According to DFT (r2SCAN), Tl$_3$AgMg$_2$F$_9$ (C2/m) has an electron effective mass along the b axis of 10 m_e and an effective mass m$_n$* for electrons 20° away from [101] of 15 m_e.

According to r2SCAN+rVV10, TlHg3Cl7 (C2/m) has an effective mass m$_n$* for electrons 19° away from [10−1] of 0.37 m_e, an electron effective mass along the b axis of 1.1 m_e and a conduction-band effective mass along the [101] axis of 1.7 m_e.

According to DFT (r2SCAN), MgSnF4 (P-1) has an effective mass m$_n$* for electrons 14° away from [110] of 0.59 m_e, an effective mass m$_n$* for electrons 19° away from [1−10] of 1.7 m_e and an electron effective mass in a direction tilted 3 degrees from the perpendicular to the ab plane of 8.9 m_e.

At the DFT (r2SCAN) level, LiVO$_2$(IO$_3$)$_2$ (P2$_1$/c) shows an effective mass m$_n$* for electrons 21° away from [101] of 1.7 m_e, a conduction-band effective mass along the [10−1] axis of 7.0 m_e and an electron effective mass along the b axis of 20 m_e.

At the DFT (r2SCAN) level, Ac$_2$H$_2$SeS (P-3m1) shows an in-plane electron effective mass m*$_{ab}$ of 0.38 m_e and a c-axis electron effective mass of 0.43 m_e.

At the DFT (r2SCAN) level, K3SbBr2F6 (C2/m) shows a m$_e$* (7° from [001]) of 1.1 m_e, an electron effective mass along the b axis of 1.2 m_e and an electron eff. mass (7° off the (100) normal) of 1.3 m_e.

At the r2SCAN+rVV10 level, K$_3$La$_2$TbSe$_6$ (C2/m) shows an electron effective mass along the b axis of 0.58 m_e, an electron effective mass at 4° from the a axis of 0.59 m_e and an electron effective mass in a direction tilted 4 degrees from the perpendicular to the ab plane of 0.70 m_e.

According to DFT (r2SCAN), Au$_2$Ga$_2$Se$_3$S (C2) has an electron eff. mass (6° off the (100) normal) of 0.26 m_e, an electron effective mass along the b axis of 0.31 m_e and a m$_e$* (6° from [001]) of 1.1 m_e.

According to r2SCAN+rVV10, Tl4HgBr6 (P4/mnc) has an in-plane electron effective mass m*$_{ab}$ of 1.6 m_e and a c-axis electron effective mass of 0.27 m_e.

According to r2SCAN+rVV10, Ba$_4$SnTe$_5$ (I4/mmm) has an in-plane electron effective mass m*$_{ab}$ of 0.16 m_e.

At the r2SCAN+U+rVV10 level, Cs$_2$CuMnI$_6$ (I4/mmm) shows an in-plane electron effective mass m*$_{ab}$ of 0.61 m_e and a c-axis electron effective mass of 16 m_e.

At the r2SCAN+rVV10 level, 4H-CdBr$_2$ shows an in-plane electron effective mass m*$_{ab}$ of 0.28 m_e and a c-axis electron effective mass of 0.31 m_e.

At the r2SCAN+rVV10 level, BaYCuTe$_2$Se (Cmcm) shows a m$_e$* along a of 0.29 m_e, an electron effective mass along the b axis of 0.62 m_e and a c-axis electron effective mass of 0.78 m_e.

At the r2SCAN+rVV10 level, KC6O3NH2Cl2 (P-1) shows an effective mass m$_n$* for electrons 26° away from [11−1] of 5.7 m_e, an effective mass m$_n$* for electrons 10° away from [111] of 12 m_e and an effective mass m$_n$* for electrons 28° away from [1−10] of 26 m_e.

According to DFT (r2SCAN), Ba$_3$CeTh$_2$N$_6$ (C2/m) has an electron effective mass in a direction tilted 2 degrees from the perpendicular to the ab plane of 0.50 m_e and an effective mass of electrons in the plane perpendicular to that direction of 0.43 m_e.

At the r2SCAN+U level, NiCr(PO$_4$)$_2$ (P2$_1$/m) shows a m$_e$* along a of 2.1 m_e and a conduction-band effective mass normal to the (001) plane of 16 m_e.

According to r2SCAN+rVV10, KFeZrSe$_3$ (P2$_1$/m) has an electron effective mass along the b axis of 0.34 m_e, a m$_e$* along a of 2.2 m_e and a conduction-band effective mass normal to the (001) plane of 28 m_e.

According to DFT (r2SCAN), K$_2$SnS$_6$O$_{21}$ (P-3) has an in-plane electron effective mass m*$_{ab}$ of 3.0 m_e and a c-axis electron effective mass of 6.7 m_e.

According to r2SCAN+U+rVV10, Cs$_2$MnInCl$_6$ (R-3m) has an in-plane electron effective mass m*$_{ab}$ of 0.45 m_e and a c-axis electron effective mass of 0.47 m_e.

According to DFT (r2SCAN), KNiTiS$_3$ (P2$_1$/m) has an effective mass m$_n$* for electrons 6° away from [101] of 2.2 m_e, an electron effective mass along the b axis of 2.7 m_e and an effective mass m$_n$* for electrons 11° away from [10−1] of 20 m_e.

At the r2SCAN+rVV10 level, C$_4$H$_8$N$_2$O$_2$ (Pbca) shows a c-axis electron effective mass of 12 m_e, an electron effective mass along the b axis of 14 m_e and a m$_e$* along a of 17 m_e.

At the r2SCAN+rVV10 level, RbPt$_2$Se$_3$ (R-3m) shows an in-plane electron effective mass m*$_{ab}$ of 0.33 m_e and a c-axis electron effective mass of 0.66 m_e.

According to r2SCAN+rVV10, Cs3AgCu2Cl8 (C2/m) has an electron effective mass along the b axis of 1.6 m_e.

At the DFT (r2SCAN) level, K$_{10}$PbHf$_3$Mo$_{12}$O$_{48}$ (R-3) shows an in-plane electron effective mass m*$_{ab}$ of 7.3 m_e.

At the r2SCAN+rVV10 level, SrBiAuTe3 (P21/m) shows an electron effective mass along the b axis of 0.14 m_e, an electron eff. mass (3° off the (100) normal) of 0.48 m_e and a m$_e$* (3° from [001]) of 2.1 m_e.

At the DFT (r2SCAN) level, Ca3(BO3)2 (R-3c) shows an in-plane electron effective mass m*$_{ab}$ of 0.68 m_e and a c-axis electron effective mass of 0.38 m_e.

According to r2SCAN+rVV10, LaSbS2Br2 (P21/c) has an electron eff. mass (26° off the (100) normal) of 2.1 m_e, an effective mass m$_n$* for electrons 2° away from [10−1] of 2.8 m_e and an electron effective mass along the b axis of 5.4 m_e.

At the r2SCAN+rVV10 level, C$_{30}$H$_{22}$Br$_8$Cd$_2$N$_4$O$_{12}$ (P-1) shows an effective mass m$_n$* for electrons 15° away from [10−1] of 2.0 m_e, an effective mass m$_n$* for electrons 12° away from [1−11] of 2.8 m_e and an effective mass of electrons at an angle of 7° to the crystallographic b axis of 7.3 m_e.

At the r2SCAN+U level, Ba$_2$WF$_8$ (C2/m) shows a c-axis electron effective mass of 12 m_e.

According to r2SCAN+rVV10, Ba11Cd6Sb12 (C2/m) has an electron effective mass along the b axis of 0.20 m_e, a m$_e$* (7° from [001]) of 0.39 m_e and an electron eff. mass (7° off the (100) normal) of 1.8 m_e.

According to r2SCAN+rVV10, K4BaBr6 (Cmcm) has a m$_e$* along a of 0.44 m_e, a c-axis electron effective mass of 0.74 m_e and an electron effective mass along the b axis of 0.79 m_e.

At the r2SCAN+rVV10 level, CsSr$_2$Br$_5$ (Immm) shows a m$_e$* along a of 0.47 m_e, an electron effective mass along the b axis of 0.61 m_e and a c-axis electron effective mass of 0.65 m_e.